cleavage of the Si-N bond in Si(NHSiH3)(NH2)2-NH2 (Si3N4 cluster model) by aqueous HF in the presence of H3PO4, associative mechanism, not the lowest pathway located, 3 additional explicit waters, preformed etchant complex at 1 mol/L; r2SCAN-D4/SMD//B3LYP-D4 (remark: this method missed its lab check; ωB97M-V's Si-N barriers are far below those from measured etch rates); Gibbs energy barrier at 25 °C (largest rise from the reactants or any minimum reached first): 70.2 kJ/mol
Si(100)-(2×1) surface with all dimers doubly occupied by Cl (one per dimer atom), one impact of a neutral 50 eV Ar atom, incident at 55° from the normal, on a line that passes 0.91 Å from Cl 1.9 Å above the top and 1.65 Å from Si 1.2 Å below the top, slab at 0 K, depths below the host's highest atom, negative above it; r2SCAN molecular dynamics (remark: one trajectory, not a mean); kinetic energy of the slab (at 0.8 fs): 0.00 eV; kinetic energy of the slab (at 5 fs): 0.00 eV; kinetic energy of the slab (at 9.2 fs): 0.00 eV; kinetic energy of the slab (at 13.4 fs): 0.00 eV; kinetic energy of the slab (at 17.6 fs): 0.00 eV; kinetic energy of the slab (at 21.7 fs): 0.00 eV
α-Al2O3 in R-3c, Ca on Al's site next to Ge on Al's site, charge -1, spin 1/2, about C3 symmetry, nucleus: Al with 6 O at 1.82 to 1.99 Å, 2.83 Å from the atom with the most spin, mean of 3 alike; r2SCAN on HSE06 geometries (remark: this charge is never the stable one); quadrupole coupling eQVzz/h of ²⁷Al: 3.43 MHz; net spin on the atom (in its Voronoi cell): -0.001 electrons
the gas-phase protolysis SiBr3Cl + HCl → SiBr2Cl2 + HBr; PW6B95-D3(BJ)//ωB97X-D3(BJ); reaction enthalpy at 298 K: -5.4 kJ/mol
4H-SiC, F_C–Ga_Si, 4H, Q = +2, Si–C bonds of 1.89–1.90 Å (4 bonds) at the Si site and 1.89 Å (4 bonds) at the C site; r2SCAN meta-GGA; Bader charge of C (one atom 4.0 Å from the defect's centre): -2.77 e
a single Nb adatom on Mo(110), unreacted with the surface; RPBE (remark: the same calculation in r2SCAN+rVV10 missed its lab check); binding energy against the free atom (positive if bound): 5.70 eV
antimony replacing one titanium atom 4.2 Å below the silicon-terminated (021) face of C49-TiSi2, b the longest axis and a the shortest; RPBE on rescaled rev-vdW-DF2 geometries (remark: the same calculation in rev-vdW-DF2 missed its lab check on pure metals; the real surface would probably be partly covered by its own adatoms); substitution energy (Sb taken from gaseous SbH3 minus 3/2 H2, Ti returned to solid Ti): 4.65 eV
cubic Rh in Fm-3m, no. 225, H_i-O_i defect pair, 108-atom host supercell; RPBE on rescaled r2SCAN geometries (remark: not checked against measurements); binding energy (of the most stable configuration found, positive if they attract): 0.009 eV
alpha-GaN, O_N–S_N, spin magnetic moments of 1 and 0 μB in charge states +1 and 0, respectively; DD-r2SCAN (remark: one charge is never the lowest (negative U); the pair isn't bound at some charges; such values missed their lab check); vertical photoionization energy (electron release from charge 0): 1.84 eV; vertical emission energy if radiative (hole capture at charge 0): 1.85 eV
bare m-HfO2(-111) surface, surface O atom (bonded to 2 Hf, and to C of the adsorbate; level with the adsorbate-free surface's top heavy atom) beside intact adsorbed dicobalt hexacarbonyl tert-butylacetylene, surface coverage 0.76 nm⁻²; r2SCAN+rVV10 (remark: at best metastable, as a reacted form is lower); shortest bond length O-Hf: 2.11 Å; longest bond length O-Hf: 2.27 Å; bond length O-C (to the adsorbate): 1.32 Å
anatase (TiO2), Cr_Ti, charge 0, spin 1, about C2v symmetry, nucleus: O with 2 Ti at 1.88 to 1.89 Å and 1 Cr at 2.06 Å, 2.06 Å from the atom with the most spin; r2SCAN on HSE06 geometries (remark: in a test radical the isotropic part was over 25% off the all-electron value); isotropic ¹⁷O hyperfine coupling a: -0.83 MHz; axial ¹⁷O hyperfine coupling b (A∥ = a + 2b): -1.82 MHz
amorphous In-Ga mixed oxide with a molar In-to-Ga ratio of 2:1, O atom (bonded to 2 In and 1 Ga at 1.86 to 2.12 Å), defect-free quenched configuration #7; LAK on r2SCAN geometries (remark: such values missed their lab check; a learned potential made the glass); quadrupole coupling C_Q of ¹⁷O: 3.98 MHz
diffusion of the pair of substitutional Ni and a vacancy on Cu sites along the (211) twin boundary in θ-CuAl2; r2SCAN meta-GGA (remark: not checked against measurements; a path might leave an antisite behind; may depend on the cell's width; a lower path may exist); migration barrier (along [01-1]): 1.95 eV; migration barrier (in the plane, perpendicular to [01-1]): 1.95 eV; migration barrier in the easiest direction minus the bulk's: 0.43 eV; migration barrier in the easiest direction minus the bulk's, plus the segregation energy: -0.07 eV
In-Ga-Zn oxide (amorphous, 3:2:1 metal atomic ratio), In atom (neighbours O at 2.14, 2.14, 2.15, 2.40 and 2.49 Å; H at 1.80 Å; nearest metal In at 3.16 Å; 1.8 Å from the defect) at an O vacancy holding one H (charge +1; as H on metal; the missing O was bonded to 3 In; nearest metals In at 2.0 Å, In at 2.5 Å, In at 3.2 Å, In at 3.3 Å and Ga at 3.5 Å); HSE06 ΔSCF on r2SCAN geometries (remark: not checked against measurements; a learned potential made the glass; without the cell's charged background, about 0.2 eV higher per unit of positive charge); core-level In 3d binding-energy shift (relative to its element's mean in the defect-free film): 0.03 eV
amorphous In-Ga oxide (In:Ga = 1:5), Ga atom (bonded to 4 O at 1.85 to 1.89 Å), defect-free, quenched sample 6; r2SCAN with semicore states (remark: such values missed their lab check; a learned potential made the glass); quadrupole coupling C_Q of ⁷¹Ga: 26.3 MHz
zinc-blende GaAs, Si_As–V_As, spin magnetic moments of 1 and 0 μB in charge states +1 and 0, respectively; HSE06 hybrid DFT (remark: one charge is never the lowest (negative U); other motions may carry the capture; one vibration describes it poorly; from an extrapolated curve; such barriers missed their lab check, and real ones can be far lower); Marcus capture barrier (electron capture at charge +1): 0.11 eV
monoclinic InAl7N8 in Cm, no. 8, Mn_In, ordered structure, atoms exchanged with the bulk elements; HSE06 hybrid DFT (remark: a hybrid suits this metal reservoir poorly; not checked against measurements); formation energy with Fermi level in mid gap: -0.83 eV; most stable charge with Fermi level in mid gap: -1 e; formation energy with Fermi level at valence band top (charge +2): -2.84 eV; formation energy with Fermi level at valence band top (charge +1): -2.10 eV; formation energy with Fermi level at valence band top (charge 0): -0.77 eV; formation energy with Fermi level at valence band top (charge -1): 1.44 eV
hcp-Ru (21-31) twin boundary (solute: Co), occupying Ru lattice sites, 3.21 solutes per nm²; r2SCAN meta-GGA (remark: the functionals differ on the solute's moment); magnetic moment of the Co solute: 1.56 μB
HfSSe-on-GaSe bilayer, AbbA CaB stacked, with the HfSSe layer ordered Se-Hf-S upward, atomic planes listed from the bottom, A/B/C for anions, layers strained to share one in-plane unit cell; HSE06 on r2SCAN+rVV10 geometries (remark: not checked against measurements); calculated band gap: 1.39 eV
ZrN(100) surface carrying 14.3 adsorbed chlorine atoms per nm², with no adsorbates beforehand, reaction HCl(g) → Cl(surface) + 1/2 H2(g), surface unit cell of 0.84 nm²; rev-vdW-DF2//r2SCAN+rVV10 (remark: not checked against measurements; a rebuilt layer, which a real surface needn't reach; its electronic state is in doubt; the slab may be too thin; this coverage is unstable against its neighbours, or a lower structure was missed); mean reaction energy (from zero up to this coverage): -1.28 eV
Ga2O3 in the amorphous state, Ga atom (bonded to 4 O; 3.06 Å from the defect) at an O vacancy (charge +2; the missing O was bonded to 4 Ga; nearest metals Ga at 2.0 Å, Ga at 2.1 Å, Ga at 2.5 Å, Ga at 2.7 Å and Ga at 3.1 Å); r2SCAN meta-GGA (remark: such values missed their lab check; a learned potential made the glass); quadrupole coupling C_Q of ⁷¹Ga: 8.5 MHz; field-gradient asymmetry η: 0.18
4H-SiC(1-100)/SiO2 interface structure, O atom (bonded to 2 Si at 1.56 to 1.70 Å with an angle of 166°; 2.4 Å from the defect's centre; 3.8 Å into the amorphous SiO2 from the interface) at an O vacancy (charge +2; 2.6 Å into the amorphous SiO2 from the interface) in a stack; HSE06 ΔSCF (remark: atoms' shifts narrowly missed their lab check; one small model of the interface); core-level O 1s binding-energy shift (relative to the same atom without the defect): 2.40 eV
single Nb adatom at a close-packed step on the Ir(100) surface; transition-state theory on PBEsol with r2SCAN+rVV10's prefactor (remark: the same calculation in r2SCAN+rVV10 missed its lab check on barriers); rate per path of hopping on the terrace (25 °C): 8e-10 s⁻¹; rate per path of hopping on the terrace (100 °C): 1.7e-05 s⁻¹; rate per path of hopping on the terrace (250 °C): 1.5 s⁻¹; rate per path of hopping on the terrace (400 °C): 800 s⁻¹
w-Al0.67Sc0.33N(0001) capacitor (Mo(110) electrodes, shorted, V = 0), 8 cation planes thick, ordered alloy with zigzag chains of the rarer cation, bcc Mo strained to fit the film, single domain, with Ti in place of the metal of the electrode's first plane at its top interface, at the top electrode; RPBE on r2SCAN+rVV10 geometries (remark: the same calculation in r2SCAN+rVV10 missed its lab check; an interface reacted; includes any change in the interface's bonding); change in the electron barrier on polarization switching (pointing away from the electrode minus toward it): -0.31 eV
3C-GaP, Cd_Ga–Mg_Ga, energetically preferred configuration in each charge state; DD-r2SCAN (remark: not checked against measurements); lowest principal value of the elastic dipole (positive if it expands the crystal) (charge 0): -0.6 eV; middle principal value of the elastic dipole (positive if it expands the crystal) (charge 0): 12.7 eV; highest principal value of the elastic dipole (positive if it expands the crystal) (charge 0): 14.8 eV
NiSi2 in Fm-3m, He migration by the interstitial mechanism, on the way He takes a site of Si and pushes that atom out; PBEsol on rescaled r2SCAN geometries (remark: not checked against measurements; a lower path may have been missed); migration barrier for diffusion in three dimensions (without zero-point energy): 3.23 eV; migration barrier for diffusion in three dimensions (with zero-point energy from r2SCAN): 3.19 eV
amorphous In-Zn mixed oxide with a molar In-to-Zn ratio of 2:1, In atom (bonded to 6 O; 3.34 Å from the defect) at interstitial H (charge -1; as a hydroxyl; nearest metals In at 2.4 Å, In at 2.7 Å, In at 2.7 Å, In at 3.3 Å and In at 3.4 Å); LAK on r2SCAN geometries (remark: such values missed their lab check, which had only other elements; a learned potential made the glass; it may ionize in a larger cell; metals trap two of the electrons, and in HSE06 such forms are almost never as stable as charge +1); quadrupole coupling C_Q of ¹¹⁵In: 210 MHz
gas-phase formation of YCl2I and HCl from YCl3 and HI by protonolysis; ωB97X-D3(BJ); reaction entropy at 298 K and 1 bar: 5.4 J/(mol K); zero-point contribution to the reaction enthalpy: 2.6 kJ/mol
Cl-terminated Si0.5Ge0.5(100)-(2×1) with one Cl per dimer atom, etch step (*Ge)2GeCl2 + HCl(g) → (*Ge)GeCl3 + *GeH (HCl breaking the Ge-Ge back bond; once the site has reacted with 1 HCl), target Ge starting with two Ge–Cl bonds (2.17, 2.18 Å) and two Ge–Ge bonds (2.45, 2.46 Å), 2.46 Å bond severed, in-plane cell area 1.22 nm²; HSE06-D3(BJ)//r2SCAN+rVV10 (remark: includes the strain of a crowded layer; its k-points omit Γ, so the gap may be too wide; one random arrangement of the alloy); calculated gap of the thin slab with its surface states (before the step): 1.93 eV; highest occupied level of the slab (before the step, relative to vacuum): -6.62 eV; lowest unoccupied level of the slab (before the step, relative to vacuum): -4.69 eV; calculated gap of the thin slab with its surface states (at the transition state): 0.99 eV; calculated gap of the thin slab with its surface states (with the products adsorbed): 2.07 eV
SiO2(101) (α-cristobalite) with 4.9 single silanols/nm², post-modified with 2.5 HCl/nm², recoil ejection of H3O from the surface, kick along the outward normal to the group H3O as a whole, which has no covalent bonds to the surface and whose O lies 0.99 Å below the highest atom, 1.63 nm² cell at 0 K, one trajectory after a recoil of 1.678 eV, the departing fragment being the kicked atoms with any ligands that hung on them, less any that have broken away; r2SCAN molecular dynamics (remark: may be off, as the trajectory didn't conserve energy well); kinetic energy of the departing fragment along the normal (at 119.89 fs): 0.39 eV; kinetic energy of the departing fragment along the normal (at 146.65 fs): 0.28 eV; kinetic energy of the departing fragment along the normal (at 179.56 fs): 0.19 eV; kinetic energy of the departing fragment along the normal (at 223.36 fs): 0.10 eV
the gas-phase protolysis RuCp2 + CH3SH → Ru(CH3S)Cp + CpH; transition-state theory with Eckart tunneling on ωB97M-V//ωB97X-D3(BJ) (remark: this method missed its lab check on rates; part of the path wasn't followed, so the barrier may be higher); log10 of the reaction probability per collision (100 °C, high-pressure limit): -29.7; log10 of the reaction probability per collision (200 °C, high-pressure limit): -24.3; log10 of the reaction probability per collision (300 °C, high-pressure limit): -20.7; log10 of the reaction probability per collision (400 °C, high-pressure limit): -18.2
the aqueous cleavage of the Hf-O bond of HfF3-OHf(OH)3 (a cluster model of HfO2) by HF, 3 further explicit waters, etchant at 1 mol/L, an alternative to the lowest path found, a path on which the metal first binds the new group; LC-ωPBE-D3(BJ)/SMD//B3LYP-D4 (remark: this method missed its lab check; the metal has fewer neighbors than in many solids, so may react far more easily than its film; the metal may hold too few waters; ωB97M-V's barriers on metals are below measured ones; forms with a further bridge, which can be much lower, were left out); Gibbs energy barrier at 25 °C (largest rise from the reactants or any minimum reached first): 65.7 kJ/mol